Computed values

- La3IrNi2Zn3 (10-10) (P-62m), 6.2 Å thick film: DFT-PBEsol specific surface energy 1.22 J m-2
- Rh2In3 (P-3m1): PET-OMAD-S (machine-learned potential) (remark: without LO-TO splitting) highest phonon wavenumber at q = 0 (without LO–TO splitting) 203 cm⁻¹
- LiCl2 (P-1), (100) surface, 10.5 Å film: DFT (r2SCAN) specific surface energy 0.15 J m-2
- Au7Bi (Fm-3m), neutral vacancy on the Au sublattice (next to 10 Au and 2 Bi), cell size N_atoms = 32: DFT (r2SCAN) mean radial shift ⟨Δr⟩ of the defect's first neighbours (negative if inward) -0.054 Å, maximum change in position of a host atom 0.283 Å
- RbK3Au2P2 (Pm), Sr-for-K substitution (site 2 of 3), 1 of 12 replaced: hybrid DFT (HSE06) computed widest DOS gap near the Fermi level EF 1.386 eV, computed E_LUMO − E_HOMO 0.000 eV
- Co2PdNi4 (11-20) (R3m), 6.3 Å thick film: DFT-PBEsol specific surface energy 2.41 J m-2
- CuSn2Sb3 (Cc): vdW-DF-cx DOS within ~0.4 eV of EF 0.176 states/eV per atom
- Cs5CuBi2 (11-20) (R-3m), 9.7 Å thick film: DFT-PBEsol specific surface energy 0.26 J m-2
- Cd3ZnHg2O6 (C2/m): TM computed Eg 0.79 eV
- IrRhNiAl3 (P3m1), neutral vacancy on the Ir sublattice, cell size N_atoms = 36: hybrid DFT (HSE06) DOS within ~0.4 eV of EF 0.329 states/eV per atom
- Ti2TaMn (110) (P4/mmm), 12.6 Å thick film: hybrid DFT (HSE06) (remark: doubtful: it includes the strain energy of another functional's geometry) specific surface energy 2.54 J m-2
- CaCo2Sn2 (I4/mmm): PBEsol+DMFT computed Eg 0.00 eV